DFT results

amorphous phase of In-Ga-Zn-O with 1:3:2 cation stoichiometry, Ga atom (neighbours O at 1.80, 1.90 and 1.92 Å; nearest metal In at 3.03 Å; 2.33 Å from the defect) with the most spin in its sphere at an O vacancy holding one H (charge 0; as H on metal; the missing O was bonded to 1 In and 3 Ga; nearest metals Ga at 1.7 Å, In at 2.2 Å, Ga at 2.3 Å, Ga at 2.4 Å and Ga at 3.0 Å); r²SCAN (remark: not checked against measurements; a learned potential made the glass; this method's Ga and In couplings were 30 to 70% too small in two measured radicals; the isotropic part lacks core polarization; this form is never the stable one in HSE06); Fermi contact term of the ⁶⁹Ga nucleus: 1555 MHz; gallium-69 principal hyperfine value of least magnitude: 1490 MHz; ⁶⁹Ga hyperfine tensor eigenvalue of second-largest magnitude: 1491 MHz; principal ⁶⁹Ga hyperfine coupling constant of largest magnitude: 1682 MHz
a-Ga-Zn-O (cation ratio Ga:Zn = 1:1), Ga atom (neighbours O at 1.79, 1.83 and 1.86 Å; nearest metal Zn at 2.78 Å; 1.91 Å from the defect) with the most spin in its sphere at an O vacancy (charge +1; the missing O was bonded to 1 Ga and 2 Zn; nearest metals Zn at 1.7 Å, Ga at 1.9 Å, Zn at 2.1 Å, Ga at 3.1 Å and Ga at 3.4 Å); HSE06 on r²SCAN geometries (remark: not checked against measurements; a learned potential made the glass; this method's Ga and In couplings were 30 to 70% too small in two measured radicals; the isotropic part lacks core polarization; this form is never the stable one in HSE06); Fermi contact term of the ⁶⁹Ga nucleus: 1113 MHz; gallium-69 principal hyperfine value of least magnitude: 1045 MHz; ⁶⁹Ga hyperfine tensor eigenvalue of second-largest magnitude: 1045 MHz; principal ⁶⁹Ga hyperfine coupling constant of largest magnitude: 1250 MHz
amorphous phase of In-Ga-Zn-O with 1:1:2 cation stoichiometry, Ga atom (neighbours O at 1.81, 1.85 and 1.85 Å; nearest metal Ga at 3.06 Å; 1.88 Å from the defect) with the most spin in its sphere at an O vacancy (charge +1; the missing O was bonded to 2 Ga and 1 Zn; nearest metals Ga at 1.9 Å, Zn at 2.6 Å, Ga at 2.9 Å, Zn at 3.1 Å and Zn at 3.2 Å); r²SCAN (remark: not checked against measurements; a learned potential made the glass; this method's Ga and In couplings were 30 to 70% too small in two measured radicals; the isotropic part lacks core polarization; this form is never the stable one in HSE06); Fermi contact term of the ⁶⁹Ga nucleus: 2021 MHz; gallium-69 principal hyperfine value of least magnitude: 1948 MHz; ⁶⁹Ga hyperfine tensor eigenvalue of second-largest magnitude: 1950 MHz; principal ⁶⁹Ga hyperfine coupling constant of largest magnitude: 2164 MHz
amorphous phase of In-Ga-Zn-O with 2:3:1 cation stoichiometry, Ga atom (neighbours O at 1.85, 1.86, 1.89 and 2.07 Å; H at 1.84 Å; nearest metal Zn at 2.94 Å; 1.84 Å from the defect) at an O vacancy holding one H (charge 0; as H on metal; the missing O was bonded to 1 In and 2 Ga; nearest metals In at 1.8 Å, Ga at 1.9 Å, Ga at 2.4 Å, Zn at 2.8 Å and In at 3.0 Å); HSE06 on r²SCAN geometries (remark: not checked against measurements; a learned potential made the glass; this method's Ga and In couplings were 30 to 70% too small in two measured radicals; the isotropic part lacks core polarization; this form is never the stable one in HSE06); Fermi contact term of the ⁶⁹Ga nucleus: 181 MHz; gallium-69 principal hyperfine value of least magnitude: 161 MHz; ⁶⁹Ga hyperfine tensor eigenvalue of second-largest magnitude: 165 MHz; principal ⁶⁹Ga hyperfine coupling constant of largest magnitude: 215 MHz
amorphous Ga-Zn oxide (Ga:Zn = 2:1), Ga atom (neighbours O at 1.85, 1.87, 1.92 and 1.97 Å; nearest metal Ga at 2.92 Å; 2.21 Å from the defect) at an O vacancy (charge +1; the missing O was bonded to 3 Ga; nearest metals Ga at 1.6 Å, Ga at 1.9 Å, Ga at 2.2 Å, Zn at 3.4 Å and Ga at 3.5 Å); HSE06 on r²SCAN geometries (remark: not checked against measurements; a learned potential made the glass; this method's Ga and In couplings were 30 to 70% too small in two measured radicals; the isotropic part lacks core polarization; this form is never the stable one in HSE06); Fermi contact term of the ⁶⁹Ga nucleus: 17.5 MHz; gallium-69 principal hyperfine value of least magnitude: 9.4 MHz; ⁶⁹Ga hyperfine tensor eigenvalue of second-largest magnitude: 10.6 MHz; principal ⁶⁹Ga hyperfine coupling constant of largest magnitude: 32.3 MHz
a-Ga-Zn-O (cation ratio Ga:Zn = 5:1), Ga atom (neighbours O at 1.90, 1.92, 1.95, 1.96 and 2.09 Å; nearest metal Ga at 2.80 Å; 2.12 Å from the defect) at an O vacancy (charge +1; the missing O was bonded to 3 Ga and 1 Zn; nearest metals Ga at 1.7 Å, Ga at 2.1 Å, Ga at 2.1 Å, Zn at 2.7 Å and Ga at 3.5 Å); LAK on r²SCAN geometries (remark: not checked against measurements; a learned potential made the glass; the isotropic part lacks core polarization; this form is never the stable one in HSE06); Fermi contact term of the ⁶⁹Ga nucleus: 25.3 MHz; gallium-69 principal hyperfine value of least magnitude: 17.6 MHz; ⁶⁹Ga hyperfine tensor eigenvalue of second-largest magnitude: 18.8 MHz; principal ⁶⁹Ga hyperfine coupling constant of largest magnitude: 39.4 MHz
amorphous Ga2O3, Ga atom (neighbours O at 1.87, 1.90, 1.93, 1.96 and 1.99 Å; nearest metal Ga at 2.90 Å; 4.67 Å from the defect) at an O vacancy holding one H (charge 0; as H on metal; the missing O was bonded to 3 Ga; nearest metals Ga at 1.7 Å, Ga at 1.9 Å, Ga at 2.5 Å, Ga at 3.3 Å and Ga at 3.3 Å); r²SCAN (remark: not checked against measurements; a learned potential made the glass; this method's Ga and In couplings were 30 to 70% too small in two measured radicals; the isotropic part lacks core polarization; this form is never the stable one in HSE06); Fermi contact term of the ⁶⁹Ga nucleus: 103 MHz; gallium-69 principal hyperfine value of least magnitude: 100 MHz; ⁶⁹Ga hyperfine tensor eigenvalue of second-largest magnitude: 101 MHz; principal ⁶⁹Ga hyperfine coupling constant of largest magnitude: 109 MHz
low-density amorphous InGaZnO4 (5.24 g/cm³), Ga atom (neighbours O at 1.83, 1.84 and 1.86 Å; nearest metal Ga at 3.06 Å; 1.82 Å from the defect) with the most spin in its sphere at an O vacancy (charge +1; the missing O was bonded to 2 In and 1 Ga; nearest metals Ga at 1.8 Å, In at 2.3 Å, In at 2.4 Å, Ga at 3.2 Å and In at 3.4 Å); HSE06 on r²SCAN geometries (remark: not checked against measurements; a learned potential made the glass; this method's Ga and In couplings were 30 to 70% too small in two measured radicals; the isotropic part lacks core polarization; this form is never the stable one in HSE06); Fermi contact term of the ⁶⁹Ga nucleus: 2153 MHz; gallium-69 principal hyperfine value of least magnitude: 2082 MHz; ⁶⁹Ga hyperfine tensor eigenvalue of second-largest magnitude: 2086 MHz; principal ⁶⁹Ga hyperfine coupling constant of largest magnitude: 2290 MHz
a-In-Ga-O (cation ratio In:Ga = 1:1), Ga atom (neighbours O at 1.83, 1.83 and 1.86 Å; nearest metal Ga at 3.09 Å; 1.72 Å from the defect) at an O vacancy (charge +1; the missing O was bonded to 1 In and 2 Ga; nearest metals Ga at 1.7 Å, In at 1.9 Å, Ga at 2.6 Å, Ga at 3.3 Å and In at 3.4 Å); LAK on r²SCAN geometries (remark: not checked against measurements; a learned potential made the glass; the isotropic part lacks core polarization; this form is never the stable one in HSE06); Fermi contact term of the ⁶⁹Ga nucleus: 785 MHz; gallium-69 principal hyperfine value of least magnitude: 728 MHz; ⁶⁹Ga hyperfine tensor eigenvalue of second-largest magnitude: 731 MHz; principal ⁶⁹Ga hyperfine coupling constant of largest magnitude: 897 MHz
amorphous phase of In-Ga-Zn-O with 1:2:1 cation stoichiometry, Ga atom (neighbours O at 1.82, 1.87, 1.89 and 1.89 Å; nearest metal Zn at 2.79 Å; 3.69 Å from the defect) at interstitial H (charge 0; as H on metal; nearest metals Zn at 1.6 Å, Ga at 2.6 Å, Zn at 3.2 Å, Ga at 3.4 Å and In at 3.4 Å); r²SCAN (remark: a learned potential made the glass; the structure isn't a minimum in HSE06; this method's Ga and In couplings were 30 to 70% too small in two measured radicals; the isotropic part lacks core polarization; this form is never the stable one in HSE06); Fermi contact term of the ⁶⁹Ga nucleus: -38.0 MHz; gallium-69 principal hyperfine value of least magnitude: -35.2 MHz; ⁶⁹Ga hyperfine tensor eigenvalue of second-largest magnitude: -38.4 MHz; principal ⁶⁹Ga hyperfine coupling constant of largest magnitude: -40.3 MHz
amorphous phase of In-Ga-Zn-O with 1:3:6 cation stoichiometry, Ga atom (neighbours O at 1.79, 1.86, 1.88 and 1.88 Å; nearest metal Zn at 2.83 Å; 2.54 Å from the defect) at interstitial H (charge 0; as H on metal; nearest metals Ga at 1.8 Å, Ga at 2.5 Å, Zn at 2.7 Å, Zn at 3.1 Å and Zn at 3.3 Å); HSE06 on r²SCAN geometries (remark: a learned potential made the glass; this method's Ga and In couplings were 30 to 70% too small in two measured radicals; the isotropic part lacks core polarization; this form is never the stable one in HSE06); Fermi contact term of the ⁶⁹Ga nucleus: -40.1 MHz; gallium-69 principal hyperfine value of least magnitude: -38.8 MHz; ⁶⁹Ga hyperfine tensor eigenvalue of second-largest magnitude: -40.2 MHz; principal ⁶⁹Ga hyperfine coupling constant of largest magnitude: -41.3 MHz
amorphous In-Ga-Zn oxide (In:Ga:Zn = 1:4:1), Ga atom (neighbours O at 1.83, 1.85, 1.88 and 1.89 Å; nearest metal Ga at 3.02 Å; 4.37 Å from the defect) at an O vacancy holding one H (charge 0; as H on metal; the missing O was bonded to 2 Ga and 1 Zn; nearest metals Ga at 1.8 Å, Ga at 2.0 Å, Zn at 2.1 Å, Ga at 2.9 Å and Ga at 3.6 Å); LAK on r²SCAN geometries (remark: not checked against measurements; a learned potential made the glass; it may ionize in a larger cell; the isotropic part lacks core polarization; this form is never the stable one in HSE06); Fermi contact term of the ⁶⁹Ga nucleus: 218 MHz; gallium-69 principal hyperfine value of least magnitude: 214 MHz; ⁶⁹Ga hyperfine tensor eigenvalue of second-largest magnitude: 214 MHz; principal ⁶⁹Ga hyperfine coupling constant of largest magnitude: 228 MHz
a-In-Ga-O (cation ratio In:Ga = 1:2), Ga atom (neighbours O at 1.81, 1.83, 1.89 and 1.89 Å; nearest metal Ga at 2.99 Å; 4.85 Å from the defect) at an O vacancy holding one H (charge 0; as H on metal; the missing O was bonded to 2 Ga; nearest metals Ga at 1.6 Å, Ga at 1.9 Å, Ga at 2.6 Å, In at 3.2 Å and Ga at 3.5 Å); HSE06 on r²SCAN geometries (remark: not checked against measurements; a learned potential made the glass; it may ionize in a larger cell; this method's Ga and In couplings were 30 to 70% too small in two measured radicals; the isotropic part lacks core polarization; this form is never the stable one in HSE06); Fermi contact term of the ⁶⁹Ga nucleus: 72.2 MHz; gallium-69 principal hyperfine value of least magnitude: 69.9 MHz; ⁶⁹Ga hyperfine tensor eigenvalue of second-largest magnitude: 70.1 MHz; principal ⁶⁹Ga hyperfine coupling constant of largest magnitude: 76.6 MHz
amorphous phase of In-Ga-Zn-O with 3:1:1 cation stoichiometry, Ga atom (neighbours O at 1.83, 1.83, 1.91 and 1.92 Å; H at 1.95 Å; nearest metal Ga at 3.04 Å; 1.95 Å from the defect) at interstitial H (charge 0; as H on metal; nearest metals In at 1.9 Å, Ga at 2.0 Å, Zn at 2.4 Å, In at 3.5 Å and Zn at 3.6 Å); r²SCAN (remark: a learned potential made the glass; the structure isn't a minimum in HSE06; this method's Ga and In couplings were 30 to 70% too small in two measured radicals; the isotropic part lacks core polarization; this form is never the stable one in HSE06); Fermi contact term of the ⁶⁹Ga nucleus: -148 MHz; gallium-69 principal hyperfine value of least magnitude: -130 MHz; ⁶⁹Ga hyperfine tensor eigenvalue of second-largest magnitude: -153 MHz; principal ⁶⁹Ga hyperfine coupling constant of largest magnitude: -160 MHz
amorphous Ga-Zn oxide (Ga:Zn = 1:5), Ga atom (neighbours O at 1.82, 1.85 and 1.86 Å; nearest metal Ga at 2.90 Å; 2.0 Å from the defect) with the most spin in its sphere at an O vacancy (charge +1; the missing O was bonded to 2 Ga and 1 Zn; nearest metals Ga at 1.8 Å, Ga at 2.0 Å, Zn at 2.6 Å, Zn at 3.0 Å and Zn at 3.4 Å); r²SCAN (remark: not checked against measurements; a learned potential made the glass; this method's Ga and In couplings were 30 to 70% too small in two measured radicals; the isotropic part lacks core polarization; this form is never the stable one in HSE06); Fermi contact term of the ⁶⁹Ga nucleus: 765 MHz; gallium-69 principal hyperfine value of least magnitude: 714 MHz; ⁶⁹Ga hyperfine tensor eigenvalue of second-largest magnitude: 716 MHz; principal ⁶⁹Ga hyperfine coupling constant of largest magnitude: 866 MHz
amorphous phase of In-Ga-Zn-O with 2:1:2 cation stoichiometry, Ga atom (neighbours O at 1.83, 1.88 and 1.89 Å; nearest metal Zn at 2.84 Å; 1.58 Å from the defect) with the most spin in its sphere at an O vacancy (charge +1; the missing O was bonded to 1 In and 2 Ga; nearest metals Ga at 1.6 Å, Ga at 2.0 Å, In at 2.5 Å, Zn at 3.4 Å and Zn at 3.5 Å); HSE06 on r²SCAN geometries (remark: not checked against measurements; a learned potential made the glass; the structure isn't a minimum in HSE06; it may ionize in a larger cell; this method's Ga and In couplings were 30 to 70% too small in two measured radicals; the isotropic part lacks core polarization; this form is never the stable one in HSE06); Fermi contact term of the ⁶⁹Ga nucleus: 2798 MHz; gallium-69 principal hyperfine value of least magnitude: 2715 MHz; ⁶⁹Ga hyperfine tensor eigenvalue of second-largest magnitude: 2716 MHz; principal ⁶⁹Ga hyperfine coupling constant of largest magnitude: 2962 MHz